First-principles data

R-3c PrAlO3(0001) on R-3c Al2O3(01-12); r2SCAN+rVV10; separation work 1.94 J m-2; closest atomic contact across the interface 1.85 Å; interface dipole (ID) -1.85 eV
Pnma Ca2Si(011) on F-43m BN(110); r2SCAN+rVV10 with HSE06 band edges; VBO (Ca₂Si − BN) 3.64 eV; CBO (Ca₂Si − BN) -1.48 eV
triclinic HZO (001) [baddeleyite (001)] contacted by copper (110), lattice match 2; r2SCAN+rVV10 with HSE06 band edges (remark: this method failed a lab check: a barrier's change between two metals on one substrate); n-type barrier height 1.30 eV; p-type barrier height 4.07 eV
Bi₂Al₄O₉ (010) on top of osmium diantimonide (010), lattice match 3; r2SCAN+rVV10; separation work 0.419 J m-2; closest atomic contact across the interface 2.05 Å; interface dipole (ID) -1.19 eV
thallium bismuth sulfide (101̄4)/rubidium auride (110) stack; r2SCAN+rVV10 with HSE06 band edges; VBO (TlBiS₂ − RbAu) -0.553 eV; CBO (TlBiS₂ − RbAu) -0.337 eV
tetragonal Al₃CuP₂Se₂ [P4̄m2]; DFT (r2SCAN); net magnetic moment μ 0.00 Bohr magnetons per atom
tetragonal Ge₅ILa₈ [I4̄]; DFT (r2SCAN); mass density 6.35 g/cm³; decomposition energy ΔEd (compound minus competing phases) 44 meV/atom; atomization energy per atom 4.70 eV/atom; total DOS at the Fermi energy 1.05 per eV per atom
copper aluminum disulfide (101) on top of yttrium oxyfluoride (0001); r2SCAN+rVV10; separation work 0.623 J m-2; closest atomic contact across the interface 1.70 Å; interface dipole (ID) 1.66 eV